Task: estimate the PBE+D3(BJ) result for an isolated sheet of trigonal VS₂ [P3̄m1, No. 164] (number of layers: 3).
Answer: average nearest-neighbor distance ⟨dNN⟩ 2.337 Å, z_max − z_min of the atomic positions 14.20 Å and average spacing between neighboring layers 5.618 Å

Q: What does PBE give for monoclinic Ge₂BiSbTe₅ [Cm, No. 8]?
A: The V/N is 33.1 Å3/atom.

Task: estimate the HSE06@PBE result for Ga substituting for Sn in a sheet of SnPS3 (1 in 6).
Answer: valence band maximum below the vacuum level 5.35 eV

Q: What does PBEsol give for a substitutional Bi impurity at the Sn site (site 1 of 2) in rhombohedral Sn₂Pb₃Ge₅ [R3m, No. 160] (doped with 12.5% bismuth)?
A: The near-Fermi-level density of states (DOS, window half-width ≈ 0.4 eV) is 0.161 states/eV per atom.